Calculated properties

At the HSE06+D3(BJ) level, ZrMoS4 [Pm] (+3% biaxial strain in the (001) plane) shows a computed energy gap of 0.00 eV.